Calculated properties

compound, space group, method, remark, hole conductivity effective mass (directional harmonic mean) [m_e]
Rb₃Cl₂Br, "P3̄m1, trigonal", mTASK, doubtful, 4.739